Computed values

When BaMgZn2 (R3m) (+1% uniaxial strain along [0001]) is calculated with HSE06, the density of electronic states g(E) within roughly 0.2 eV on either side of the Fermi level is 0.569 states/eV per atom, the mean magnitude of the group velocity on the Fermi surface is 4.955 10⁵ m/s, the E_strain is 0.332 meV per atom and the longitudinal stress in uniaxial tension (+) or compression (−) is 0.364 GPa.
We ran N12 on orthorhombic Ti₂Ta₃V₃ (Immm, orthorhombic) and found that its density of electronic states g(E) within roughly 0.2 eV on either side of the Fermi level is 1.647 states/eV per atom.
We ran HSE12 on A15 V₃Ge (Pm3̄n, cubic) (+3.38% [001]/[110] shear strain) and found that its density of electronic states g(E) within roughly 0.2 eV on either side of the Fermi level is 0.694 states/eV per atom, its E_strain is 1.773 meV per atom and its stress in shear is 1.799 GPa.
We ran r²SCAN-L on ZrAl3-type Pd₃In (+1% uniaxial strain parallel to [001]) (remark: doubtful: the average over energy may be far from the value at the Fermi level itself, and can even change the other way) and found that its density of electronic states g(E) within roughly 0.2 eV on either side of the Fermi level is 0.361 states/eV per atom.
We ran mTASK on orthorhombic CdCu₂O₃ (Cmmm, orthorhombic) and found that its density of electronic states g(E) within roughly 0.2 eV on either side of the Fermi level is 0.295 states/eV per atom.
When tetragonal Ta₃Ni₄ (I4/mmm, tetragonal) is calculated with r²SCAN, the density of electronic states g(E) within roughly 0.2 eV on either side of the Fermi level is 0.455 states/eV per atom.
When rhombohedral AlGa₄NAs₄ (R3m, rhombohedral) is calculated with r²SCAN+SOC, the density of electronic states g(E) within roughly 0.2 eV on either side of the Fermi level is 0.019 states/eV per atom.
We ran r²SCAN+D3(BJ) on trigonal SnPt₂S₂Se₄ (P3m1, trigonal) and found that its density of electronic states g(E) within roughly 0.2 eV on either side of the Fermi level is 0.085 states/eV per atom.
When tetragonal TaNb₉ (P4/mmm, tetragonal) ((001) biaxial strain, ε = -1%) is calculated with r²SCAN (remark: doubtful: the k-mesh, or the interpolation on it, may be too coarse), the density of electronic states g(E) within roughly 0.2 eV on either side of the Fermi level is 1.469 states/eV per atom.
We ran OFR2 on hexagonal PdZn₂Al (P6₃/mmc, hexagonal) and found that its density of electronic states g(E) within roughly 0.2 eV on either side of the Fermi level is 0.227 states/eV per atom.
We ran mBEEF on Ca2Pd3AgGa4 (P-4m2) (-1% biaxial strain in the (001) plane) and found that its density of electronic states g(E) within roughly 0.2 eV on either side of the Fermi level is 0.471 states/eV per atom.
We ran BLYP on cubic ZrZn₂ (Fd3̄m, cubic) (constrained to the ZrCo₂ lattice) and found that its density of electronic states g(E) within roughly 0.2 eV on either side of the Fermi level is 0.993 states/eV per atom.
We ran r²SCAN on rhombohedral BaCoC₂O₆ (R3̄m, rhombohedral) and found that its density of electronic states g(E) within roughly 0.2 eV on either side of the Fermi level is 0.453 states/eV per atom, its spin polarization around the Fermi energy is -100 % and its largest local spin magnetic moment μ_spin is 2.641 Bohr magnetons.
We ran GGA-PBEsol on tetragonal FeCu₃ (I4/mmm, tetragonal) and found that its density of electronic states g(E) within roughly 0.2 eV on either side of the Fermi level is 0.680 states/eV per atom, its mean magnitude of the group velocity on the Fermi surface is 3.379 10⁵ m/s, its spin polarization around the Fermi energy is -59.07 %, its G_VRH is 64.73 GPa, its E_VRH is 172.4 GPa and its C11 is 224.7 GPa.
When tetragonal YMn₂C₂ (I4/mmm, tetragonal) (constrained to the YMn₂B₂ lattice) is calculated with r²SCAN, the density of electronic states g(E) within roughly 0.2 eV on either side of the Fermi level is 0.599 states/eV per atom, the spin polarization around the Fermi energy is -42.35 % and the largest local spin magnetic moment μ_spin is 1.419 Bohr magnetons.
We ran r²SCAN+SOC on tetragonal Pt₆GaGe (I4̄2m, tetragonal) ((001) biaxial strain, ε = +1.6%) and found that its density of electronic states g(E) within roughly 0.2 eV on either side of the Fermi level is 0.518 states/eV per atom.